DFT results

At the r2SCAN meta-GGA level, Pca2₁ HfO2 with 6.25% Y on cation sites, compensated by vacancies on 1.56% of O sites ((111)-oriented film at +2% epitaxial strain, biaxial, one Hf30Y2O63 special quasirandom structure, uniform switching through the t-phase) (remark: the same calculation in r2SCAN+rVV10 missed its lab check; the tetragonal structure is distorted; real films switch at far lower fields) shows an intrinsic coercive field from the maximum slope of the switching path, forward of 13.7 MV/cm and an ideal coercive field from the steepest point of the switching energy profile, backward of 9.9 MV/cm.
At the r2SCAN+rVV10 level, polar orthorhombic (Pca21) Hf0.5Zr0.5O2 with Ba on 3.12% of the cation sites and compensating vacancies on 1.56% of the O sites ((111) film at -3% biaxial strain, one quasi-random Zr16Hf15BaO63 cell, uniform polarization reversal with oxygen crossing the cation planes, through Pbcm) (remark: this method missed its lab check; real films switch at far lower fields) shows an intrinsic coercive field from the maximum slope of the switching path, forward of 14.8 MV/cm and an ideal coercive field from the steepest point of the switching energy profile, backward of 16.7 MV/cm.
According to r2SCAN+rVV10, Mg and Mo co-doped wurtzite GaN (6.25% and 2.08% of cation sites, respectively) (no applied stress, one quasirandom Ga44Mg3MoN48 supercell, single-domain homogeneous reversal by way of the h-BN-type structure) (remark: this method missed its lab check; real films switch at far lower fields) has an intrinsic coercive field from the maximum slope of the switching path, forward of 35.9 MV/cm and an ideal coercive field from the steepest point of the switching energy profile, backward of 37.1 MV/cm.
According to r2SCAN meta-GGA, Pca2₁ ZrO2 with 6.25% In on cation sites, compensated by vacancies on 1.56% of O sites ((001) film with εxx = εyy = 0% in the film plane, one Zr30In2O63 SQS supercell, homogeneous reversal, former spacer layers carrying the polarization afterwards and former polar layers acting as spacers) (remark: the same calculation in r2SCAN+rVV10 missed its lab check; real films switch at far lower fields) has an intrinsic coercive field from the maximum slope of the switching path, forward of 7.8 MV/cm and an ideal coercive field from the steepest point of the switching energy profile, backward of 7.5 MV/cm.
According to r2SCAN meta-GGA, wurtzite AlN with Mg on 16.7% of the cation sites and Zr on 16.7% of the cation sites ((0001) film at -1% biaxial strain, one quasi-random Al32Mg8Zr8N48 cell, uniform polarization reversal through the layered hexagonal structure) (remark: the same calculation in r2SCAN+rVV10 missed its lab check; real films switch at far lower fields) has an intrinsic coercive field from the maximum slope of the switching path, forward of 28.3 MV/cm and an ideal coercive field from the steepest point of the switching energy profile, backward of 27.7 MV/cm.
At the DFT (PBEsol) level, Hf0.5Zr0.5O2 (polar orthorhombic, No. 29) doped with Al and Ta on 6.25% and 6.25% of the cation sites respectively ((001) film with εxx = εyy = 0% in the film plane, one Hf14Zr14Al2Ta2O64 SQS supercell, homogeneous reversal, former spacer layers carrying the polarization afterwards and former polar layers acting as spacers) (remark: the same calculation in r2SCAN+rVV10 missed its lab check; real films switch at far lower fields) shows an intrinsic coercive field from the maximum slope of the switching path, forward of 20.9 MV/cm and an ideal coercive field from the steepest point of the switching energy profile, backward of 17.2 MV/cm.
According to r2SCAN meta-GGA, La-doped ferroelectric orthorhombic HfO2 (Pca2_1, 12.5% of cation sites) with charge-compensating vacancies on 3.12% of the O sites and the dopants successively filling adjacent cation planes perpendicular to the a axis (unclamped Hf28La4O62 supercell, homogeneous polarization inversion that interconverts the polar and nonpolar layers) (remark: the same calculation in r2SCAN+rVV10 missed its lab check; real films switch at far lower fields) has an intrinsic coercive field from the maximum slope of the switching path, forward of 10.1 MV/cm and an ideal coercive field from the steepest point of the switching energy profile, backward of 7.1 MV/cm.
According to DFT (PBEsol), Hf0.5Zr0.5O2 (Pca2₁) doped with Ti at 12.5% of the cation sublattice (biaxially strained (0%) (111) film, single Hf14Zr14Ti4O64 SQS, coherent polarization reversal, O-crossing path through Pbcm (cation planes traversed)) (remark: the same calculation in r2SCAN+rVV10 missed its lab check; real films switch at far lower fields) has an intrinsic coercive field from the maximum slope of the switching path, forward of 13.8 MV/cm and an ideal coercive field from the steepest point of the switching energy profile, backward of 14.5 MV/cm.
At the r2SCAN+rVV10 level, polar orthorhombic (Pca21) Hf0.75Zr0.25O2 with Al on 6.25% of the cation sites and compensating vacancies on 1.56% of the O sites (stress-free, one quasi-random Hf23Zr7Al2O63 cell, uniform polarization reversal with oxygen crossing the cation planes, through Pbcm) (remark: this method missed its lab check; real films switch at far lower fields) shows an intrinsic coercive field from the maximum slope of the switching path, forward of 18.1 MV/cm and an ideal coercive field from the steepest point of the switching energy profile, backward of 15.9 MV/cm.
According to DFT (PBEsol), ZrO2:(Al,H) in the polar Pca2₁ phase, 6.25% cation-site Al and 3.12% anion-site H (zero stress, single Zr30Al2O62H2 SQS cell, homogeneous polarization switching with polar and spacer layers interchanged) (remark: the same calculation in r2SCAN+rVV10 missed its lab check; real films switch at far lower fields) has an intrinsic coercive field from the maximum slope of the switching path, forward of 8.2 MV/cm and an ideal coercive field from the steepest point of the switching energy profile, backward of 4.1 MV/cm.
According to r2SCAN+rVV10, Pca2₁ HfO2 with 6.25% Sc on cation sites, compensated by vacancies on 1.56% of O sites (biaxially strained (-1%) (111) film, single Hf30Sc2O63 SQS, coherent polarization reversal, O-crossing path through Pbcm (cation planes traversed)) (remark: this method missed its lab check; real films switch at far lower fields) has an intrinsic coercive field from the maximum slope of the switching path, forward of 18.0 MV/cm and an ideal coercive field from the steepest point of the switching energy profile, backward of 17.6 MV/cm.
According to DFT-LDA, o-ZrO2 (Pca2_1) anion-doped with S on 6.25% of the anion sublattice (Zr32O60S4 simulation cell under stress-free conditions, homogeneous 180° switching through the Pbcm structure with oxygen crossing the metal-atom planes) (remark: the same calculation in r2SCAN+rVV10 missed its lab check; real films switch at far lower fields) has an intrinsic coercive field from the maximum slope of the switching path, forward of 9.7 MV/cm and an ideal coercive field from the steepest point of the switching energy profile, backward of 9.8 MV/cm.
According to r2SCAN meta-GGA, polar orthorhombic (Pca21) HfO2 with Y on 6.25% of the cation sites and H on 3.12% of the anion sites (stress-free, one quasi-random Hf30Y2O62H2 cell, uniform polarization reversal with the polar and spacer layers swapping roles) (remark: the same calculation in r2SCAN+rVV10 missed its lab check; another path to the same state is lower; real films switch at far lower fields) has an intrinsic coercive field from the maximum slope of the switching path, forward of 14.3 MV/cm and an ideal coercive field from the steepest point of the switching energy profile, backward of 11.1 MV/cm.
According to DFT (PBEsol), polar orthorhombic (Pca21) HfO2 with uncompensated vacancies on 3.12% of the O sites ((001) film at -2% biaxial strain, Hf32O62 cell, uniform polarization reversal with the polar and spacer layers swapping roles) (remark: the same calculation in r2SCAN+rVV10 missed its lab check; real films switch at far lower fields) has an intrinsic coercive field from the maximum slope of the switching path, forward of 19.0 MV/cm and an ideal coercive field from the steepest point of the switching energy profile, backward of 15.8 MV/cm.
At the DFT-LDA level, polar orthorhombic (Pca21) ZrO2 with Ba on 3.12% of the cation sites and W on 3.12% of the cation sites (stress-free, one quasi-random Zr30BaWO64 cell, uniform polarization reversal through the tetragonal structure) (remark: the same calculation in r2SCAN+rVV10 missed its lab check; real films switch at far lower fields) shows an intrinsic coercive field from the maximum slope of the switching path, forward of 8.7 MV/cm and an ideal coercive field from the steepest point of the switching energy profile, backward of 9.2 MV/cm.
According to DFT (PBEsol), HfO2 (polar orthorhombic, No. 29) doped with Sr and Mo on 6.25% and 6.25% of the cation sites respectively (unstressed, one Hf28Sr2Mo2O64 SQS, uniform polarization inversion, SA-type oxygen displacement across the cation planes, Pbcm structure on the path) (remark: the same calculation in r2SCAN+rVV10 missed its lab check; real films switch at far lower fields) has an intrinsic coercive field from the maximum slope of the switching path, forward of 17.9 MV/cm and an ideal coercive field from the steepest point of the switching energy profile, backward of 17.0 MV/cm.
According to DFT (PBEsol), wurtzite-type Zn0.67Mg0.33O containing Zr at 4.17% of cation sites and charge-balancing cation vacancies at 4.17% of cation sites (no applied stress, one quasirandom Zn28Mg16Zr2O48 supercell, single-domain homogeneous reversal by way of the h-BN-type structure) (remark: the same calculation in r2SCAN+rVV10 missed its lab check; real films switch at far lower fields) has an intrinsic coercive field from the maximum slope of the switching path, forward of 6.1 MV/cm and an ideal coercive field from the steepest point of the switching energy profile, backward of 6.7 MV/cm.
According to DFT (PBEsol), polar orthorhombic (Pca21) HfO2 with Gd on 6.25% of the cation sites and compensating vacancies on 1.56% of the O sites ((111) film at -1% biaxial strain, one quasi-random Hf30Gd2O63 cell, uniform polarization reversal through the tetragonal structure) (remark: the same calculation in r2SCAN+rVV10 missed its lab check; real films switch at far lower fields) has an intrinsic coercive field from the maximum slope of the switching path, forward of 13.9 MV/cm and an ideal coercive field from the steepest point of the switching energy profile, backward of 11.1 MV/cm.
According to DFT-LDA, Pca2₁ Hf0.75Zr0.25O2 with 3.12% Sr on cation sites, compensated by vacancies on 1.56% of O sites (unstressed, one Hf23Zr8SrO63 SQS, uniform polarization inversion, SA-type oxygen displacement across the cation planes, Pbcm structure on the path) (remark: the same calculation in r2SCAN+rVV10 missed its lab check; real films switch at far lower fields) has an intrinsic coercive field from the maximum slope of the switching path, forward of 18.2 MV/cm and an ideal coercive field from the steepest point of the switching energy profile, backward of 18.2 MV/cm.
According to r2SCAN meta-GGA, wurtzite-type AlN containing Zr at 6.25% of cation sites and charge-balancing cation vacancies at 2.08% of cation sites (film orientation (0001), biaxial strain 0%, one Al44Zr3N48 SQS, switching path: uniform, via layered hexagonal) (remark: the same calculation in r2SCAN+rVV10 missed its lab check; real films switch at far lower fields) has an intrinsic coercive field from the maximum slope of the switching path, forward of 31.1 MV/cm and an ideal coercive field from the steepest point of the switching energy profile, backward of 31.2 MV/cm.
According to DFT (PBEsol), HfO2 (polar orthorhombic, No. 29) doped with Sr and Nb on 6.25% and 12.5% of the cation sites respectively (zero stress, single Hf26Nb4Sr2O64 SQS cell, homogeneous polarization switching with polar and spacer layers interchanged) (remark: the same calculation in r2SCAN+rVV10 missed its lab check; real films switch at far lower fields) has an intrinsic coercive field from the maximum slope of the switching path, forward of 9.4 MV/cm and an ideal coercive field from the steepest point of the switching energy profile, backward of 8.3 MV/cm.
At the r2SCAN meta-GGA level, polar orthorhombic (Pca21) HfO2 with Y on 12.5% of the cation sites and compensating vacancies on 3.12% of the O sites ((111) film at +2% biaxial strain, one quasi-random Hf28Y4O62 cell, uniform polarization reversal with the polar and spacer layers swapping roles) (remark: the same calculation in r2SCAN+rVV10 missed its lab check; real films switch at far lower fields) shows an intrinsic coercive field from the maximum slope of the switching path, forward of 4.4 MV/cm and an ideal coercive field from the steepest point of the switching energy profile, backward of 1.6 MV/cm.
According to DFT-LDA, ZrO2:(La,F) in the polar Pca2₁ phase, 6.25% cation-site La and 3.12% anion-site F (unstressed, one Zr30La2O62F2 SQS, uniform polarization inversion, SA-type oxygen displacement across the cation planes, Pbcm structure on the path) (remark: the same calculation in r2SCAN+rVV10 missed its lab check; real films switch at far lower fields) has an intrinsic coercive field from the maximum slope of the switching path, forward of 15.2 MV/cm and an ideal coercive field from the steepest point of the switching energy profile, backward of 14.3 MV/cm.
According to DFT (PBEsol), Hf0.5Zr0.5O2 (polar orthorhombic, No. 29) doped with Ga and P on 3.12% and 3.12% of the cation sites respectively (zero pressure, single Hf15Zr15GaPO64 SQS realization, uniform (no nucleation or domain walls) switching through the tetragonal phase) (remark: the same calculation in r2SCAN+rVV10 missed its lab check; the tetragonal structure is distorted; real films switch at far lower fields) has an intrinsic coercive field from the maximum slope of the switching path, forward of 20.3 MV/cm and an ideal coercive field from the steepest point of the switching energy profile, backward of 40.9 MV/cm.